First-principles data

| crystal | space group | system | method | remark | result |
|---|---|---|---|---|---|
| Ta2Pd | P4/nmm | - | GGA-PBEsol | - | volume 17 Å³/atom |
| Sc2AgGa3 | Pmm2 | - | HSE | - | volume 18 Å³/atom |
| BaYPt2 | P4/mmm | keeping the CaYPt2 lattice | OFR2 | - | density of states within about 0.2 eV of the Fermi level 0.377 states/eV per atom; mean Fermi velocity 6.618 10⁵ m/s |
| Hf2TiMnAl3 | P6mm | +1% uniaxial strain along [11-20] | MACE-MPA-0 (machine-learned potential) | - | energy relative to the unstrained cell 0.811 meV/atom; uniaxial stress, positive in tension 1.512 GPa |
| ordered Ga0.25Al0.75P0.5Sb0.5 | P-4m2 | - | GGA-PBEsol | - | elastic constant C13 51.08 GPa; elastic constant C33 94.16 GPa; elastic constant C44 45.35 GPa; Poisson's ratio (Hill average) 0.273; Vickers hardness (empirical estimate) 5.461 GPa; longitudinal speed of sound in a polycrystal 5.458 km/s |
| Pd3Cd | Pm-3m | - | rev-vdW-DF2 | - | theoretical band gap 0.0 eV |
| V2AgCu | P4mm | - | SOGGA11 | without LO-TO splitting | highest zone-center phonon frequency 246 cm-1 |
| CdRhPdZn | F-43m | - | GGA-PBEsol | - | lowest optical phonon at the zone centre (negative if imaginary) 152.2 cm⁻¹ |